{"formula": "Zr6Ti4Al3Sb3", "sg": "P-62m", "xc": "r2SCAN", "maximum local moment m_max [μB]": 0.38, "saturation magnetic polarisation J_s [T]": 0.00, "modulus of the electron spin polarization P(E_F) [%]": 0.00, "ferromagnetic stabilization energy relative to the lowest competing magnetic order [meV per magnetic atom]": -7}
{"formula": "Zn2V4O9", "sg": "C2/c, monoclinic", "xc": "r²SCAN+U+rVV10", "remark": "the magnetic order is undecided", "maximum local moment m_max [μB]": 1.47, "saturation magnetic polarisation J_s [T]": 0.00, "ferromagnetic stabilization energy relative to the lowest competing magnetic order [meV per magnetic atom]": -5}
{"formula": "Ac4Ir6O19", "sg": "I23, cubic", "xc": "r2SCAN", "maximum local moment m_max [μB]": 0.60, "saturation magnetic polarisation J_s [T]": 0.00, "ferromagnetic stabilization energy relative to the lowest competing magnetic order [meV per magnetic atom]": -5}
{"formula": "Rb7Na4Ce4CuF24", "sg": "P1", "xc": "r²SCAN+U", "remark": "the magnetic order is undecided", "maximum local moment m_max [μB]": 0.93, "saturation magnetic polarisation J_s [T]": 0.06, "ferromagnetic stabilization energy relative to the lowest competing magnetic order [meV per magnetic atom]": 0.0}
{"formula": "Cs2Mn2Cl7", "sg": "Cmmm, orthorhombic", "xc": "r²SCAN+U+rVV10", "maximum local moment m_max [μB]": 4.05, "saturation magnetic polarisation J_s [T]": 0.00, "modulus of the electron spin polarization P(E_F) [%]": 0.00, "ferromagnetic stabilization energy relative to the lowest competing magnetic order [meV per magnetic atom]": -22}
{"formula": "Sc11Ga20TcO48", "sg": "F222", "xc": "r²SCAN0", "remark": "the magnetic order is undecided", "maximum local moment m_max [μB]": 2.65, "saturation magnetic polarisation J_s [T]": 0.06}
{"formula": "La7Cu16CoO32", "sg": "P1, triclinic", "xc": "HSE06", "remark": "the magnetic order is undecided", "maximum local moment m_max [μB]": 3.05, "saturation magnetic polarisation J_s [T]": 0.07, "ferromagnetic stabilization energy relative to the lowest competing magnetic order [meV per magnetic atom]": -12}
{"formula": "PuAl4", "sg": "Imma", "xc": "r2SCAN", "maximum local moment m_max [μB]": 4.97, "saturation magnetic polarisation J_s [T]": 0.00, "modulus of the electron spin polarization P(E_F) [%]": 0.00, "ferromagnetic stabilization energy relative to the lowest competing magnetic order [meV per magnetic atom]": -95}
{"formula": "Ce3In", "sg": "Pm-3m, cubic", "xc": "r²SCAN+rVV10", "maximum local moment m_max [μB]": 1.26, "saturation magnetic polarisation J_s [T]": 0.46, "modulus of the electron spin polarization P(E_F) [%]": 65, "ferromagnetic stabilization energy relative to the lowest competing magnetic order [meV per magnetic atom]": 35}
{"formula": "Sc4Mg", "sg": "I4/mmm, tetragonal", "xc": "r²SCAN+rVV10", "remark": "the magnetic order is undecided", "maximum local moment m_max [μB]": 0.56, "saturation magnetic polarisation J_s [T]": 0.26, "modulus of the electron spin polarization P(E_F) [%]": 1, "ferromagnetic stabilization energy relative to the lowest competing magnetic order [meV per magnetic atom]": 1}
{"formula": "Na2CoGeO4", "sg": "Pmn2_1, orthorhombic", "experiment": "Na2CoGeO4 (phase not stated): ordered moment = 3 μB (for Co, 1.2 K)", "xc": "r²SCAN+U", "maximum local moment m_max [μB]": 2.49, "saturation magnetic polarisation J_s [T]": 0.00, "ferromagnetic stabilization energy relative to the lowest competing magnetic order [meV per magnetic atom]": -1}
{"formula": "Ta24W7Fe", "sg": "Fmmm, orthorhombic", "xc": "r2SCAN", "remark": "the magnetic order is undecided", "maximum local moment m_max [μB]": 1.56, "saturation magnetic polarisation J_s [T]": 0.01, "modulus of the electron spin polarization P(E_F) [%]": 0.00, "ferromagnetic stabilization energy relative to the lowest competing magnetic order [meV per magnetic atom]": 3}
{"formula": "ScMn2B2", "sg": "I4/mmm", "xc": "r2SCAN", "maximum local moment m_max [μB]": 2.44, "saturation magnetic polarisation J_s [T]": 0.00, "modulus of the electron spin polarization P(E_F) [%]": 0.00, "ferromagnetic stabilization energy relative to the lowest competing magnetic order [meV per magnetic atom]": -184}
{"formula": "Gd8Lu7IrO24", "sg": "P-1, triclinic", "xc": "r2SCAN", "remark": "the magnetic order is undecided", "maximum local moment m_max [μB]": 6.85, "saturation magnetic polarisation J_s [T]": 0.00, "ferromagnetic stabilization energy relative to the lowest competing magnetic order [meV per magnetic atom]": -1}
{"formula": "Gd3Ga", "sg": "Pm-3m, cubic", "xc": "r2SCAN", "maximum local moment m_max [μB]": 7.52, "saturation magnetic polarisation J_s [T]": 2.51, "modulus of the electron spin polarization P(E_F) [%]": 37, "ferromagnetic stabilization energy relative to the lowest competing magnetic order [meV per magnetic atom]": 34}
{"formula": "Mg4InAl3Cr4S16", "sg": "P2/m, monoclinic", "xc": "HSE06", "maximum local moment m_max [μB]": 2.85, "saturation magnetic polarisation J_s [T]": 0.00, "ferromagnetic stabilization energy relative to the lowest competing magnetic order [meV per magnetic atom]": -6}